DFT-r2SCAN gives Ti$_{4}$VMo (space group Amm2, No. 38) a mean distance from Ti to its 8 nearest neighbours of 2.777 Å.